HSE06 predicts that BrILi₂ (space group Cm) has a calculated largest Eg near the Fermi energy of 5.271 eV and a calculated HOMO-LUMO gap of 5.271 eV.

r2SCAN+D3(BJ) predicts that an ultrathin sheet of MoReS₃Te (space group Pmn2₁) (2-layer-thick film) has a cleaving energy of 0.51 J/m2.

HSE06 gives the Tc_Re defect in AgF₆Re (space group R-3) (sublattice concentration 1/4) a density of states within about 0.4 eV of the Fermi energy of 0.225 states/eV per atom, a spin polarization near EF of 99.52 %, a net magnetic moment of the simulation cell (spin only) of 8 μ_B and a largest single-site spin moment (m_max) of 1.893 μ_B.

PBEsol predicts that a slab model of the (001) surface of MgO₄Ru (film thickness ~10 Å, plane indexed on the ordered lattice, Se replacing the outermost O atoms) has a work function Φ of 5.40 eV.

AM05 predicts that FeIn₁₂Os₃ (space group Amm2) has an enthalpy of mixing ΔH_mix from the P42/mnm end members OsIn₃ and FeIn₃ of 3.258 meV atom⁻¹.

r2SCAN+D4 predicts that CdCsLiO₂ (space group P-1) (remark: doubtful: it includes the strain energy of another functional's geometry) has a formation enthalpy of -1.49 eV/atom.

optB88-vdW gives a neutral Sr vacancy (next to 4 Au and 8 Ge) in Sr2AuGe3 (space group Fmmm) (24-atom cell, from the pure elements) (remark: doubtful: it includes the strain energy of another functional's geometry) a ΔEf of 3.08 eV.

r2SCAN+rVV10 predicts that the Cr_V defect in vanadyl molybdate (space group P4/n) (sublattice concentration 1/4) has a unit cell dimension a of 6.562 Å, a lattice parameter c of 4.026 Å and a relative change in volume per atom of -2.118 %.

HSE06 gives Al₂InTi₃ (space group P4/mmm) (remark: doubtful: it includes the strain energy of another functional's geometry) a formation enthalpy of -0.38 eV/atom.

r2SCAN gives the (100) AgCu₂Ni surface (space group I4/mmm) (slab thickness = 3.7 Å) an average nearest-neighbor distance of 2.463 Å, a slab thickness d between the centres of the outermost atoms of 2.847 Å and a shortest interatomic distance d_min of 2.413 Å.

r2SCAN+rVV10 gives the (100) surface of MgPbSe2 (space group C2/m) (16.2 Å film) (remark: doubtful: it includes the strain energy of another functional's geometry) a surface energy of 0.76 J/m2.

HSE06 predicts that AuPd₂Sn (space group P4/mmm) has a density of states within about 0.4 eV of the Fermi energy of 0.355 states/eV per atom.

r2SCAN+D3(BJ)-ATM predicts that the (010) Ba₂O₆SrW surface (space group C2/m) (slab thickness = 9.0 Å) has a CBM depth below vacuum of 2.52 eV.

PBEsol predicts that the (100) Ge₂OSc₄ surface (space group I4/mmm) (slab thickness = 8.3 Å) has a work function Φ of 3.16 eV.

r2SCAN+rVV10 predicts that an ultrathin sheet of Pt₃S₄Se₄V (remark: doubtful) has an E_vac − E_VBM of 5.69 eV.

HSE06 gives the (100) BiIn₂Sr surface (space group Pmmn) (slab thickness = 7.3 Å) a calculated band-gap energy of 0.00 eV.

r2SCAN predicts that In6Al3GaP4As6 (space group Pm) has an atomic volume of 25.1 Å³/atom.

rVV10 predicts that the Sc_W defect (next to 1 S) in NbS₄Te₄W₃ (space group Pm) (sublattice concentration 1/6) has a density of states within about 0.4 eV of the Fermi energy of 0.562 states/eV per atom.

r2SCAN predicts that the Zn_Sn defect in hexagonal Mn₃Sn (space group P6₃/mmc) (sublattice concentration 1/6) has a substitution energy of 0.34 eV.

r2SCAN predicts that the Pd_Rh defect in CrFeGa₂Rh₄ (space group P4/mmm) (sublattice concentration 1/16) has a substitution energy of 0.50 eV.

HISS predicts that the (100) Cs₂MnO₄Rb surface (space group Imm2) (slab thickness = 12.5 Å) has a largest single-site spin moment (m_max) of 1.709 μ_B.

SevenNet-0+D3(BJ) (machine-learned potential) predicts that monoclinic lanthanum tantalate has a formation enthalpy of -3.34 eV/atom.

optB86b-vdW predicts that Mg substituting for Si in FeB-type TiSi (space group Pnma) (6.25% Mg) has a density of states within about 0.4 eV of the Fermi energy of 0.490 states/eV per atom.

PBEsol gives Mg3Ge2 (space group P43212) an atomic volume of 19.6 Å³/atom.

HSE06+D3(BJ) gives Br₆Mg₂V (space group C2/m) a magnetization M of 0.33 μB/atom.

vdW-DF3-opt2 predicts that the (100) AlCsH₂ surface (space group Cmcm) (slab thickness = 5.9 Å) (remark: doubtful: the gap is so narrow that the bands may be crossed or inverted) has a calculated band-gap energy of 0.14 eV.

HSE06 gives the Ru_Zn defect in chalcopyrite zinc silicon phosphide (space group I-42d) (sublattice concentration 1/8) a calculated largest Eg near the Fermi energy of 0.694 eV and a calculated HOMO-LUMO gap of 0.000 eV. In experiments on undoped ZnSiP2 (chalcopyrite, I-42d), the band gap is 2.07 eV (pseudodirect).

LDA predicts that the (110) CoGa₂Ru surface (space group Fm-3m) (slab thickness = 10.3 Å) has a calculated band-gap energy of 0.00 eV.

PBEsol predicts that GeSeTe (space group I2₁2₁2₁) has a formation enthalpy of -0.09 eV/atom.

PBEsol gives Cr₁₆Ti₅V₃ (space group P-43m) an atomic volume of 12.6 Å³/atom.

r2SCAN+SOC gives the Ta_Sc defect (4-fold site) in Co₂Sc₅Te (space group Fmmm) (sublattice concentration 1/20) a density of states within about 0.4 eV of the Fermi energy of 0.821 states/eV per atom.

PBEsol predicts that the (100) surface of Ca2Pt2In (space group C2/c) (4.8 Å film) has a work function Φ of 3.05 eV.